formula & system & functional & remark & result \\
\hline
reaction CH3NH* → CH3* + NH* on Al/Cu-terminated η2-CuAl(001) (axes b < c < a) & - & harmonic transition-state theory on optB88-vdW//rev-vdW-DF2 & the same calculation in rev-vdW-DF2 missed its lab check on barriers & log10 of the forward rate constant in s⁻¹ at 200 °C -8.0; log10 of the forward rate constant in s⁻¹ at 300 °C -4.1; log10 of the forward rate constant in s⁻¹ at 400 °C -1.4; log10 of the backward rate constant in site⁻¹ s⁻¹ at 300 °C and unit coverages -7.9 \\
reaction Al(C2H5)(hfac)* → Al(C2H5)* + hfac* on Al/Cu-terminated θ-CuAl2(101) & hfac: hexafluoroacetylacetonate & harmonic transition-state theory on rev-vdW-DF2 & this method missed its lab check on barriers; the surface itself rearranges & log10 of the forward rate constant in s⁻¹ at 200 °C -0.8; log10 of the forward rate constant in s⁻¹ at 300 °C 1.7; log10 of the forward rate constant in s⁻¹ at 400 °C 3.5; log10 of the backward rate constant in site⁻¹ s⁻¹ at 300 °C and unit coverages 9.3 \\
Si3H8* → SiH3SiH2* + SiH3* on acac-precovered (1.9 nm⁻²) Ni/Si-terminated NiSi(111) & 1.54 nm² cell, acac: acetylacetonate & harmonic transition-state theory on optB88-vdW//rev-vdW-DF2 & the same calculation in rev-vdW-DF2 missed its lab check on clean surfaces' barriers; an adsorbed state may be short-lived; the surface itself rearranges; only an estimate, as no saddle converged & log10 of the forward rate constant in s⁻¹ at 200 °C -0.7; log10 of the forward rate constant in s⁻¹ at 300 °C 1.2; log10 of the forward rate constant in s⁻¹ at 400 °C 2.6 \\
the reaction ScBr3* + SiH3* → ScBr2* + SiH3Br* on Sc/Si-terminated ScSi(010) (axes c < a < b) & - & harmonic transition-state theory on rev-vdW-DF2 & this method missed its lab check on barriers; no saddle, and the path may rise further & log10 k_fwd (s⁻¹ per site, unit coverages) at 200 °C -9.4; log10 k_fwd (s⁻¹ per site, unit coverages) at 300 °C -5.7; log10 k_fwd (s⁻¹ per site, unit coverages) at 400 °C -3.1; log10 of the backward rate constant in site⁻¹ s⁻¹ at 300 °C and unit coverages 9.5 \\
reaction IrO(MeCp)* → Ir(MeCp)* + O* on Ir(100) & - & harmonic transition-state theory on rev-vdW-DF2 & this method missed its lab check on barriers; an adsorbate's ring lies on the surface, and has nearly left its metal & log10 of the forward rate constant in s⁻¹ at 200 °C 6.2; log10 of the forward rate constant in s⁻¹ at 300 °C 7.3; log10 of the forward rate constant in s⁻¹ at 400 °C 8.1 \\
the reaction AlH2(Cp)* → AlH2* + (Cp)* on Al/Rh-terminated RhAl(110) & - & harmonic transition-state theory on RPBE//rev-vdW-DF2 & an adsorbate's ring lies on the surface, and has nearly left its metal & log10 of the forward rate constant in s⁻¹ at 200 °C 11.0; log10 of the forward rate constant in s⁻¹ at 300 °C 11.5; log10 of the forward rate constant in s⁻¹ at 400 °C 11.9 \\
the reaction N2H4* + F* → NH2NH* + HF* on Mo(321) precovered with 10.8 F per nm² & 1.11 nm² cell & harmonic transition-state theory on rev-vdW-DF2 & this method missed its lab check on clean surfaces' barriers; the layer rearranges into a higher form than its reference, and a lower one may exist & log10 k_fwd (s⁻¹ per site, unit coverages) at 200 °C 3.7; log10 k_fwd (s⁻¹ per site, unit coverages) at 300 °C 5.3; log10 k_fwd (s⁻¹ per site, unit coverages) at 400 °C 6.3 \\
RuF(ads) → Ru(ads) + F(ads) on mixed Al/Ru-terminated RuAl(110) & - & harmonic transition-state theory on optB88-vdW//rev-vdW-DF2 & the same calculation in rev-vdW-DF2 missed its lab check on barriers; the saddle has no imaginary mode on a rigid slab & log10 of the forward rate constant in s⁻¹ at 200 °C 8.8; log10 of the forward rate constant in s⁻¹ at 300 °C 9.4; log10 of the forward rate constant in s⁻¹ at 400 °C 9.9; log10 of the backward rate constant in site⁻¹ s⁻¹ at 300 °C and unit coverages 11.1 \\
*AlClF → *AlF + *Cl on NiAl(100) (Al-terminated) & - & harmonic transition-state theory on rev-vdW-DF2 & this method missed its lab check on barriers & log10 of the forward rate constant in s⁻¹ at 200 °C 10.4; log10 of the forward rate constant in s⁻¹ at 300 °C 10.9; log10 of the forward rate constant in s⁻¹ at 400 °C 11.2; log10 of the backward rate constant in site⁻¹ s⁻¹ at 300 °C and unit coverages 6.9 \\
the reaction RuCp(CO)2* → Ru(CO)2* + (Cp)* on Ru(10-11) & - & harmonic transition-state theory on RPBE//rev-vdW-DF2 & a much lower path may exist; DFT didn't follow the whole path & log10 of the forward rate constant in s⁻¹ at 200 °C -2.7; log10 of the forward rate constant in s⁻¹ at 300 °C 0.1; log10 of the forward rate constant in s⁻¹ at 400 °C 2.1; log10 of the backward rate constant in site⁻¹ s⁻¹ at 300 °C and unit coverages -0.4 \\
N2O* → N2* + O* on Rh(111) precovered with 3.0 PF3/nm² & lateral cell area: 1.01 nm² & harmonic transition-state theory on RPBE//rev-vdW-DF2 & - & log10 of the forward rate constant in s⁻¹ at 200 °C 6.9; log10 of the forward rate constant in s⁻¹ at 300 °C 7.8; log10 of the forward rate constant in s⁻¹ at 400 °C 8.4; log10 of the backward rate constant in site⁻¹ s⁻¹ at 300 °C and unit coverages -11.7; log10 of the reactive sticking probability at 300 °C, assuming no blocking by the layer -7.7 \\
reaction Ta((CH3)3CN)(N(CH3)2)(NH3)* → Ta((CH3)3CN)(N(CH3)2)(NH2)* + H* on N-terminated ε-TaN(10-11) & - & harmonic transition-state theory on rev-vdW-DF2 & this method missed its lab check on barriers & log10 of the forward rate constant in s⁻¹ at 200 °C 8.3; log10 of the forward rate constant in s⁻¹ at 300 °C 9.0; log10 of the forward rate constant in s⁻¹ at 400 °C 9.6; log10 of the backward rate constant in site⁻¹ s⁻¹ at 300 °C and unit coverages -4.2 \\
reaction cyclo[CCHCHCHCH]* → CHCHCHCHC* on Si-terminated HfSi(210) (axes b < c < a) & - & harmonic transition-state theory on r2SCAN+rVV10//rev-vdW-DF2 & the same calculation in rev-vdW-DF2 missed its lab check on barriers; a much lower path may exist & log10 of the forward rate constant in s⁻¹ at 200 °C -6.0; log10 of the forward rate constant in s⁻¹ at 300 °C -2.6; log10 of the forward rate constant in s⁻¹ at 400 °C -0.2; common logarithm of the rate constant of the back reaction in s⁻¹ at 300 °C -1.0 \\
the reaction CH3CHCH2* → CH3CHCH* + H* on Al-terminated D023-ZrAl3(110) & - & harmonic transition-state theory on optB88-vdW//rev-vdW-DF2 & the same calculation in rev-vdW-DF2 missed its lab check on barriers & log10 of the forward rate constant in s⁻¹ at 200 °C 0.8; log10 of the forward rate constant in s⁻¹ at 300 °C 3.0; log10 of the forward rate constant in s⁻¹ at 400 °C 4.5; log10 of the backward rate constant in site⁻¹ s⁻¹ at 300 °C and unit coverages 2.8; log₁₀ of the surface reaction probability per collision from the gas phase at 300 °C -5.9 \\
reaction Ti(CH3NCH2)(N(CH3)2)2(Cp)* → Ti(N(CH3)2)2(Cp)* + CH3NCH2* on Si/Ti-terminated C54-TiSi2(131) (axes a < b < c) & - & harmonic transition-state theory on optB88-vdW//rev-vdW-DF2 & the same calculation in rev-vdW-DF2 missed its lab check on barriers; a bond is so stretched that an adsorbate may be little more than its pieces; the barrier may be too low, as DFT didn't follow the whole path; an earlier saddle may be higher & log10 of the forward rate constant in s⁻¹ at 200 °C 8.8; log10 of the forward rate constant in s⁻¹ at 300 °C 9.4; log10 of the forward rate constant in s⁻¹ at 400 °C 9.9 \\
the reaction CH2CNHCH2* → CH2CNHCH* + H* on Ni(111) & - & harmonic transition-state theory on optB88-vdW//rev-vdW-DF2 & the same calculation in rev-vdW-DF2 missed its lab check on barriers & log10 of the forward rate constant in s⁻¹ at 200 °C 8.2; log10 of the forward rate constant in s⁻¹ at 300 °C 9.1; log10 of the forward rate constant in s⁻¹ at 400 °C 9.8; log10 of the backward rate constant in site⁻¹ s⁻¹ at 300 °C and unit coverages 7.8 \\
the reaction SiH3Cl* → SiH3* + Cl* on Si-terminated TaSi2(10-12) precovered with 11.8 Si per nm² & 1.53 nm² cell & harmonic transition-state theory on optB88-vdW//rev-vdW-DF2 & the same calculation in rev-vdW-DF2 missed its lab check on clean surfaces' barriers & log10 of the forward rate constant in s⁻¹ at 200 °C 6.4; log10 of the forward rate constant in s⁻¹ at 300 °C 7.3; log10 of the forward rate constant in s⁻¹ at 400 °C 8.0; log10 of the backward rate constant in site⁻¹ s⁻¹ at 300 °C and unit coverages -2.0; log₁₀ of the surface reaction probability per collision from the gas phase at 300 °C -3.9 \\
the reaction Hf(HBr)NBr3* → HfNBr3* + HBr* on Hf/N-terminated HfN(100) & - & harmonic transition-state theory on optB88-vdW//rev-vdW-DF2 & the same calculation in rev-vdW-DF2 missed its lab check on barriers; freeing the products takes more than this barrier; only an estimate, as no saddle converged; a reactant or product has no intact minimum & log10 of the forward rate constant in s⁻¹ at 200 °C 9.5; log10 of the forward rate constant in s⁻¹ at 300 °C 9.9; log10 of the forward rate constant in s⁻¹ at 400 °C 10.2 \\
reaction Mo(N(CH3)2)4* → Mo(N(CH3)2)3* + N(CH3)2* on Si-terminated tetragonal MoSi2(112) precovered with 4.8 CH3 per nm² & lateral cell area: 1.65 nm² & harmonic transition-state theory on rev-vdW-DF2 & this method missed its lab check on clean surfaces' barriers; the surface itself rearranges; the layer rearranges into a higher form than its reference, and a lower one may exist; DFT didn't follow the whole path; may be too fast, as any rise to the separated fragments isn't counted & log10 of the forward rate constant in s⁻¹ at 200 °C -16.0; log10 of the forward rate constant in s⁻¹ at 300 °C -11.6; log10 of the forward rate constant in s⁻¹ at 400 °C -8.6; log10 of the reactive sticking probability at 300 °C, assuming no blocking by the layer -24.3 \\
splitting of surface-bound HI into surface-bound H and I on (112)-oriented, Si-terminated tetragonal WSi2 predosed with chlorine to a surface density of 4.8 atoms/nm² & lateral cell area: 1.24 nm² & harmonic transition-state theory on rev-vdW-DF2 & this method missed its lab check on clean surfaces' barriers & log10 of the forward rate constant in s⁻¹ at 200 °C 9.4; log10 of the forward rate constant in s⁻¹ at 300 °C 9.9; log10 of the forward rate constant in s⁻¹ at 400 °C 10.3 \\
the reaction AlCl3* → AlCl2* + Cl* on Al-terminated Al3Ti(110) precovered with 6.4 I per nm² & 1.4 nm² cell & harmonic transition-state theory on RPBE//rev-vdW-DF2 & an adsorbed state may be short-lived; the layer has a lower arrangement that the search missed; the saddle has no imaginary mode on a rigid slab; getting through the layer probably has a higher barrier; the saddle is mainly another motion than the bond's breaking; may be too fast, as any rise to the separated fragments isn't counted & log10 of the forward rate constant in s⁻¹ at 200 °C -15.6; log10 of the forward rate constant in s⁻¹ at 300 °C -10.8; log10 of the forward rate constant in s⁻¹ at 400 °C -7.5 \\
Ni(tmeda)Cl2(ads) + AlH(CH3)2(ads) → Ni(tmeda)Cl(ads) + AlH(CH3)2Cl(ads) on Ni2Al3(10-11) with Al termination & tmeda: tetramethylethylenediamine & harmonic transition-state theory on RPBE//rev-vdW-DF2 & a lower path, on which other bonds change too, may exist; a much lower path may exist & log10 k_fwd (s⁻¹ per site, unit coverages) at 200 °C 2.4; log10 k_fwd (s⁻¹ per site, unit coverages) at 300 °C 4.3; log10 k_fwd (s⁻¹ per site, unit coverages) at 400 °C 5.5; log10 of the backward rate constant in site⁻¹ s⁻¹ at 300 °C and unit coverages -0.7 \\
reaction SiH3N(CH3)2* → SiH2N(CH3)2* + H* on Si-terminated MnP-type RhSi(011) (axes b < a < c) precovered with 7.6 Cl per nm² & lateral cell area: 1.58 nm² & harmonic transition-state theory on RPBE//rev-vdW-DF2 & the layer rearranges into a higher form than its reference, and a lower one may exist; may be too fast, as any rise to the separated fragments isn't counted; the reactant is unbound in this method, so this means little & log10 of the forward rate constant in s⁻¹ at 200 °C 13.0; log10 of the forward rate constant in s⁻¹ at 300 °C 13.0; log10 of the forward rate constant in s⁻¹ at 400 °C 13.1 \\
Br elimination from adsorbed MoBr4 to adsorbed MoBr3 on Si-terminated Mo3Si(110) already carrying 7.4 Br/nm² & lateral cell area: 1.35 nm² & harmonic transition-state theory on optB88-vdW//rev-vdW-DF2 & the same calculation in rev-vdW-DF2 missed its lab check on clean surfaces' barriers; may be too fast, as any rise to the separated fragments isn't counted & log10 of the forward rate constant in s⁻¹ at 200 °C -16.5; log10 of the forward rate constant in s⁻¹ at 300 °C -11.9; log10 of the forward rate constant in s⁻¹ at 400 °C -8.6; log10 of the reactive sticking probability at 300 °C, assuming no blocking by the layer -24.3 \\